{"compound": "low-cristobalite SiO2(101) (single-silanol coverage: 4.9 nm⁻²)", "system": "band of the O-H stretch of weakly hydrogen-bonded OH bonded to Si (2 modes per cell) at the reacting site after the step O-HfCl3* + O → O-HfOCl2* + Cl (earlier: HfCl4 binds at O-H and loses Cl as HCl), 1.6 nm² surface cell", "method": "GGA-PBEsol", "remark": "not checked against measurements; the product may have lower forms", "infrared intensity (per cell, field normal to the surface) [km/mol]": 22}